DFT results

DFT (r2SCAN) run on Heusler MgNi2In finished: D(E) averaged from about 0.2 eV below to about 0.2 eV above EF = 0.595 states/eV per atom, Fermi-surface average of vF = 5.694 10⁵ m/s
HSE06+D3(BJ) run on monoclinic ordered Hf0.5Ti0.5SeTe [P2/m, monoclinic], [010] axis strained by +2%, remaining dimensions unchanged finished: D(E) averaged from about 0.2 eV below to about 0.2 eV above EF = 0.145 states/eV per atom, E(ε) − E(0) = 3.532 meV per atom, uniaxial stress (+ tensile, − compressive) = 2.209 GPa
DFT-LDA run on YScCu2Ga2 [P-3m1], at 3 GPa finished: D(E) averaged from about 0.2 eV below to about 0.2 eV above EF = 0.505 states/eV per atom
DFT (r2SCAN) run on rhombohedral intermetallic Y2PtAl3 [R-3m, rhombohedral] finished: D(E) averaged from about 0.2 eV below to about 0.2 eV above EF = 0.557 states/eV per atom, Drude plasma energy ħω_p averaged over directions = 4.120 eV, intraband plasma frequency ωp (E ∥ ab) = 3.931 eV, c-axis unscreened plasma energy = 4.474 eV, product of resistivity and electron mean free path, averaged over directions = 15.71 10⁻¹⁶ Ω m², ab-plane ρ × λ = 17.40 10⁻¹⁶ Ω m²
hybrid DFT (HSE06) run on tetragonal intermetallic Ta3Sc2Zn [P4/mmm, tetragonal] finished: D(E) averaged from about 0.2 eV below to about 0.2 eV above EF = 0.753 states/eV per atom
MS-PBEl run on rhombohedral Pb3Ge7 (lead germanide) [R3m, rhombohedral] finished: D(E) averaged from about 0.2 eV below to about 0.2 eV above EF = 0.275 states/eV per atom
DFT-LDA run on monoclinic intermetallic Sr2AuIn3 [Cm, monoclinic] finished: D(E) averaged from about 0.2 eV below to about 0.2 eV above EF = 0.492 states/eV per atom
DFT (r2SCAN) run on Fr2WOCl5 [I4mm], +3% biaxial strain in the (001) plane, other dimensions held (remark: doubtful: the average over energy may be far from the value at the Fermi level itself, and can even change the other way) finished: D(E) averaged from about 0.2 eV below to about 0.2 eV above EF = 0.552 states/eV per atom